| compound | case | functional | remark | NQCC C_Q for ¹⁷O [MHz] |
|---|---|---|---|---|
| InGaZnO4 in the amorphous state | O atom (bonded to 2 In, 1 Ga and 1 Zn; 3.26 Å from the defect) (the lower in coupling of 2 such) at an O vacancy holding two H (charge +2; as one H on metal and a hydroxyl; the missing O was bonded to 1 Ga and 3 Zn; nearest metals Zn at 1.8 Å, Zn at 1.9 Å, Zn at 2.7 Å, Ga at 3.1 Å and In at 3.4 Å) | HSE06 on r2SCAN geometries | such values missed their lab check; a learned potential made the glass | 2.27 |